Simulation summary

Compound  Symmetry  Case  Theory  Remark  Result
Cs₂Mn₃Se₄ (cesium manganese selenide)  Ibam  neutral manganese self-interstitial (Mnᵢ), 36-site supercell  TM  not the ground state  net μ_spin per cell 63 Bohr magnetons; largest on-site spin moment 4.344 Bohr magnetons
LaMnOTe₂  C2/m  tellurium-site iodine (ITe) (3-fold site), 1/12 substitution  DFT-HSE06  not the ground state  net μ_spin per cell 26.99 Bohr magnetons; largest on-site spin moment 4.394 Bohr magnetons
HfSn₄SSe₉  -  tin-site aluminum (AlSn) (site 2 of 4) in a sheet, 12.5% Al doping  DFT-PBEsol  doubtful  net μ_spin per cell 0.331 Bohr magnetons; largest on-site spin moment 0.058 Bohr magnetons
Sc₂CdSe₄ (scandium cadmium selenide)  I4₁/amd  scandium-site titanium (TiSc), 1/8 substitution  DFT-HSE06  doubtful  net μ_spin per cell 1 Bohr magnetons
MgY₂HfO₆ (magnesium yttrium hafnium oxide)  R3  neutral magnesium-on-hafnium antisite defect (MgHf), 40-site supercell  DFT-r2SCAN  -  net μ_spin per cell 2 Bohr magnetons; largest on-site spin moment 0.245 Bohr magnetons
In₃Al₄N₇ (indium aluminum nitride)  Imm2  nitrogen-site carbon (CN) (next to 3 Al and 1 In), 1/14 substitution  DFT-HSE06  -  net μ_spin per cell 1 Bohr magnetons
YInO3  P63cm  Dy substituting for Y (site 2 of 2), 1 in 6  PBEsol+SOC  -  net μ_spin per cell 4.912 Bohr magnetons; largest on-site spin moment 4.757 Bohr magnetons; largest orbital moment magnitude on any atom 2.756 Bohr magnetons
TiRuO₃ (titanium ruthenium oxide)  R-3  neutral boron interstitial (Bᵢ), 40-site supercell  DFT-PBEsol  -  net μ_spin per cell 1 Bohr magnetons; largest on-site spin moment 0.375 Bohr magnetons
Hf3N2O3  Cmc21  neutral N interstitial, 32-atom cell  Hartree-Fock  -  net μ_spin per cell 1 Bohr magnetons; largest on-site spin moment 0.355 Bohr magnetons
ordered In₀.₂₅Ga₀.₇₅N  Pmm2  neutral gallium vacancy defect (VGa) (site 1 of 2), 32-site supercell  DFT-r2SCAN  -  net μ_spin per cell 3 Bohr magnetons; largest on-site spin moment 0.644 Bohr magnetons
MgLa2SiO6  R-3  Ga substituting for Si, 1 in 4  TASK  -  net μ_spin per cell 1.002 Bohr magnetons; largest on-site spin moment 0.049 Bohr magnetons
AgCo₂GaF₈ (silver cobalt gallium fluoride)  Cmmm  silver-site cadmium (CdAg), 1/4 substitution  r²SCAN+rVV10  not the ground state  net μ_spin per cell 23 Bohr magnetons; largest on-site spin moment 2.593 Bohr magnetons
cubic BaZrO3  Pm-3m  neutral F interstitial, 40-atom cell  DFT-PBEsol  -  net μ_spin per cell 1 Bohr magnetons; largest on-site spin moment 0.240 Bohr magnetons
Sc₁₁Ti₂Cu₁₃O₂₆ (scandium titanium copper oxide)  P1  large pair separation  DFT-r2SCAN  -  net μ_spin per cell 2 Bohr magnetons; largest on-site spin moment 0.731 Bohr magnetons
zinc-blende indium monoantimonide  -  indium-site tungsten (WIn), 1/16 substitution  DFT (LDA)  doubtful: the moment doesn't fit the electron count, so bands are partly filled on this k-mesh  net μ_spin per cell 1.24 Bohr magnetons; largest on-site spin moment 0.834 Bohr magnetons
Bi₃AsS₆  Cmc2₁  sulfur-site antimony (SbS) (next to 1 As and 3 Bi), 1/24 substitution  DFT-r2SCAN  -  net μ_spin per cell 1 Bohr magnetons; largest on-site spin moment 0.322 Bohr magnetons